crystal, space group, case, functional, remark, result
beta-SiC, -, "Niᵢ defect, charge state +1, 1 unpaired electron, free-carrier scattering neglected", HSE06 (partly with r²SCAN force constants) + T-matrix and Boltzmann transport, the same calculation in r2SCAN missed its lab check on dopants that give free carriers; the defect's scattering is probably a little low; leaves out scattering by the defect's spin or reorientation; may not be converged in the phonon mesh, "lattice contribution to the thermal conductivity at 300 K with 1 × 10¹⁷ defects per cm³ 537 W/m-K; lattice thermal conductivity κL (300 K, 1e18 defects/cm³) 509 W/m-K; lattice heat conductivity for 1 × 10¹⁹ defects per cubic centimeter at 300 K 406 W/m-K; kph (300 K, defect conc. 1e20 cm⁻³) 215 W/m-K"
"freestanding ZrO₂ membrane with (-111) faces and 6 cation layers, derived from the monoclinic P21/c polymorph", -, "unpassivated slab, 1 Sn in place of Zr per 44 Å² in-plane cell, dopants in the innermost layers", PBEsol on r²SCAN+rVV10 geometries, not checked against measurements, solution energy (taking up rutile SnO2 and giving off monoclinic ZrO2) 0.491 eV per Sn; abs. change in face-to-face E_vac offset (doped vs. undoped) 0.00 eV
wurtzite ZnO, No. 186, "As(O) defect, N↑ − N↓ equivalent to 0 μB at q = +5 and 1 μB at q = +4, higher-lying local minimum at q = +5", DFT-HSE06, it has rearranged away from the named sites; one charge is never the lowest (negative U); the same atoms are lower as another defect; an unsure charge correction, E(+5/+4) - E_VBM 1.12 eV; E_CBM - E(+5/+4) 1.43 eV
elementary step Si₃H₈* → SiH₃SiHSiH₃* + H* on the Si termination of Mo₃Si(110) at 17.0 nm⁻² O precoverage, -, surface cell area 1.35 nm², harmonic transition-state theory on r²SCAN+rVV10//rev-vdW-DF2, "the same calculation in rev-vdW-DF2 missed its lab check on clean surfaces' barriers; the surface itself rearranges; the layer rearranges into a lower form than its reference; an adsorbed state may be short-lived; it may split as it lands; the layer has a lower arrangement that the search missed; the saddle has no imaginary mode on a rigid slab; counts from the reactant's rearranged layer; the top may be too high, as its layer is in a higher form than the reactant's; the search may have missed a lower arrangement of the layer; may include a further rebuilding of the surface; may be too fast, as any rise to the separated fragments isn't counted", "200 °C forward rate constant, log10(k/s⁻¹) -1.9; 300 °C forward rate constant, log10(k/s⁻¹) 0.5; 400 °C forward rate constant, log10(k/s⁻¹) 2.3"
non-crystalline In–Ga–Zn oxide with [In]:[Ga]:[Zn] = 2:3:1, -, nearest metal to an H on metal at interstitial H (charge -1), HSE06 on r²SCAN geometries, "such values missed their lab check, which had only other elements; a learned potential made the glass; some sites aren't minima in HSE06; some sites include a lasting rearrangement of the glass; most sites probably have a lower form", average absolute ¹¹⁵In quadrupole coupling constant C_Q over 11 sites occupied by In 287 MHz; minimum magnitude of the ¹¹⁵In quadrupolar coupling constant C_Q over 11 In sites 132 MHz; maximum magnitude of the ¹¹⁵In quadrupolar coupling constant C_Q over 11 In sites 429 MHz; standard deviation (1σ) of the magnitude of the ¹¹⁵In quadrupolar coupling constant C_Q over 11 In sites 91 MHz; ⟨abs(C_Q)⟩ of ¹¹⁵In over 5 sites bonded to 4 O and 1 H 302 MHz; ⟨abs(C_Q)⟩ of ¹¹⁵In over 6 sites bonded to 5 O and 1 H 275 MHz
product complex of the gas-phase abstraction Cu(acac)2 + NH2 → Cu(CH3C(O)CHC(CH2)O)(acac) + NH3, -, triplet; acac: acetylacetonate, ωB97M-V//ωB97X-D3(BJ), not checked against measurements, ΔH_298 with respect to the isolated reactants -85.1 kJ mol⁻¹
SiHI₂ adsorbed on Ru/Si-terminated CsCl-type RuSi(110) precovered with 5.1 I per nm², -, surface cell area 0.97 nm², rev-vdW-DF2, -, total net Bader charge summed over the adsorbate atoms 0.11 e; adsorption-induced work function shift Δφ -0.06 eV; ω_max of the adsorbate (harmonic) 1584 cm⁻¹
Si–Ge bond cleavage in Si(GeH₃)₃-GeH₃ (a cluster model of SiGe) by NH₂O⁻ in aqueous solution, -, "associative pathway, 3 additional explicit waters, etchant concentration 1 mol/L", ωB97M-V/SMD//B3LYP-D4, this method missed its lab check, "relative electronic energy of the pre-reactive complex (separated reactants set to zero) -31.1 kJ mol⁻¹; electronic energy of TS1 (Si–O bond formation) relative to the isolated reactants -24.5 kJ mol⁻¹; Eel(INT1, adduct) − Eel(separated reactants) -49.9 kJ mol⁻¹; electronic energy change from the isolated reactants to the second intermediate (bond cleaved, center bearing a new group) -22.8 kJ mol⁻¹; relative electronic energy of TS3 (H transfer, separated reactants set to zero) 28.5 kJ mol⁻¹; electronic energy change from the isolated reactants to the product complex -93.2 kJ mol⁻¹"
"bond-breaking step HCOOH* → COOH* + H* on chlorine-precovered rhodium (211), 5.6 Cl nm⁻²", -, surface cell area 1.07 nm², harmonic transition-state theory on rev-vdW-DF2, "this method missed its lab check on clean surfaces' barriers; the layer rearranges into a higher form than its reference, and a lower one may exist; the barrier may be too high, as the path starts above the reactants' lowest state", log10 of the backward rate constant in site⁻¹ s⁻¹ at 300 °C and unit coverages 6.3
TS for O hopping inward at the stepped Ir(211) face, -, "most weakly held atom of an adsorbed O layer, 5.5 atoms per nm² (4 per cell), remainder left on the surface, between the shallow (≤ 2.15 Å) and deeper (2.15–4.3 Å) minima, both lowest-energy sites", rev-vdW-DF2, -, "vibrational wavenumber of O in the frozen host (lower of two modes normal to the path) 512 cm⁻¹; frequency ν of the stiffer of the two O vibrations perpendicular to the diffusion path, host held fixed 672 cm⁻¹"
"hydroxylated bixbyite Y2O3(111), with 3.1 bridging OH per nm²", -, "reaction O-H* + SiH3(NiPr2) → O-SiH3* + HNiPr2 (first ligand exchange), 1.94 nm² cell", RPBE//r²SCAN+rVV10, not checked against measurements, "reactant adsorption energy (negative if bound) 0.32 eV; reaction energy from separated reactants to separated products 0.37 eV; reaction energy from separated reactants to separated products, best site found -0.83 eV; reaction energy ΔE, separated reactants → adsorbed products (before desorption) 0.50 eV; desorption energy of the gaseous product -0.13 eV"
Au, No. 225, "vacancy-mediated Ca diffusion, substitutional on the Au site, paired with V_Au", RPBE on r²SCAN geometries, the same calculation in r2SCAN missed its lab check on differences between solutes, activation energy of diffusion with equilibrium vacancies 0.59 eV; activation energy for diffusion with a frozen-in vacancy concentration 0.31 eV